Computed values

- C₄H₁₀N₂S (P2₁/c): r2SCAN+rVV10 magnetic moment 0.00 μ_B/atom
- NH₄PbI₃ (Pnma): r2SCAN+rVV10 magnetic moment 0.00 μ_B/atom
- LuV2O6 (P-1): r2SCAN+U magnetic moment 0.00 μ_B/atom
- Y3AlC3 (Pmma): r2SCAN+rVV10 magnetic moment 0.00 μ_B/atom
- magnesium pyrovanadate (Mg₂V₂O₇) (C2/c): DFT (r2SCAN) magnetic moment 0.00 μ_B/atom
- Sm-Fe-Co compound Sm₂Fe₄Co₁₃ (R3m): DFT (r2SCAN) (remark: 4f moments left out) magnetic moment 1.69 μ_B/atom
- niobium chromium silicide Nb₂Cr₄Si₅ (Ibam): DFT (r2SCAN) magnetic moment 0.00 μ_B/atom
- V₁₆Ni₄Cu₃CaO₄₈ (C2): hybrid DFT (HSE06) (remark: the magnetic order is undecided) magnetic moment 0.15 μ_B/atom
- Sc-Ni compound Sc₂Ni (Fd3̄m): DFT (r2SCAN) magnetic moment 0.00 μ_B/atom
- Rh-Ga compound Rh₆Ga₁₉ (C2/m): revTPSS magnetic moment 0.00 μ_B/atom
- barium tantalum oxide Ba₈Ta₇O₂₄ (P3̄m1): DFT (r2SCAN) magnetic moment 0.00 μ_B/atom
- lithium zirconium nitride (Li₂ZrN₂) (P3̄m1): hybrid DFT (HSE06) magnetic moment 0.00 μ_B/atom